Calculated properties

Crystal, Space group, Functional, Remark, Result
PdLaNaO3, "C2/m, monoclinic", "a calculation of effective masses (r2SCAN on HSE06's structure, without spin-orbit coupling)", or more, largest principal value of the conduction-band effective mass tensor 50 m_e; hole effective mass in the heaviest direction 50 m_e
AlHf2Ge2, "P-3m1, trigonal", r²SCAN, -, net magnetic moment μ 0.00 μ_B/atom
TaKB2O6, "Pmn2_1, orthorhombic", r²SCAN, -, cell volume per atom 13.5 Å³/atom
PtCeN, "Cmcm, orthorhombic", r²SCAN, -, E_form -1.06 eV per atom
GeAs (germanium arsenide), "P6_3/mmc, hexagonal", r2SCAN+rVV10, -, E_form -0.03 eV per atom
SrThO3 (strontium thorate), "R3c, rhombohedral", HSE, -, calculated minimum vertical gap between the valence and conduction bands 5.22 eV
Sr2Na2TeS4, "C2/m, monoclinic", r²SCAN, without LO-TO splitting, highest optical phonon frequency at Γ 252 cm-1
HfBe2H, P-6m2, rev-vdW-DF2, -, cell volume per atom 9.8 Å³/atom
NbTe4I, "C2/m, monoclinic", r2SCAN+D4, -, minimum VB1–VB2 splitting over states near the VBM 0.19 eV; mh* along the lightest direction 0.41 m_e; hole effective mass in the heaviest direction 1.76 m_e; energy separation to the next band at the valence band maximum 0.30 eV; ratio of maximum to minimum in-plane electron effective mass 7.3; conduction-band effective mass in the lightest intralayer direction 0.38 m_e
GaTl2KF6, "Fm-3m, cubic", r²SCAN, -, E_form -2.60 eV per atom
La2AgO4, "I4/mmm, tetragonal", r²SCAN, -, net magnetic moment μ 0.00 μ_B/atom
NaBaPt2P2, P-6m2, GGA-PBEsol, -, cell volume per atom 21.5 Å³/atom